Calculated properties

| crystal | symmetry | case | functional | ionization potential [eV] |
|---|---|---|---|---|
| Ba2Au2Sn | Immm | (100) surface, 4.8 Å film | r2SCAN | 2.58 |
| YBr₃ (yttrium bromide) | - | 2D form | LDA | 7.51 |